DFT results

gaseous W(O)Et4⁺, doublet, rearranged, cation of: tetraethyloxotungsten by ωB97X-D3(BJ) -> Hirshfeld charge on the W atom 0.70 e, Hirshfeld charge on the O atom -0.24 e, Hirshfeld spin population on the W atom 0.85, Hirshfeld spin population on the O atom -0.03